{"formula": "unsupported 6-cation-layer (010) slab cleaved from ferroelectric o-HfO2 (Pca21)", "case": "polar axis c, 1×2 cell, bare", "xc": "r2SCAN+rVV10", "remark": "not checked against measurements", "separation of cation layers 1 and 2 (layer 1 outermost, mean of the two faces) [Å]": 2.250, "separation of cation layers 2 and 3 (layer 1 outermost, mean of the two faces) [Å]": 2.693, "separation of cation layers 3 and 4 (layer 1 outermost, mean of the two faces) [Å]": 2.314}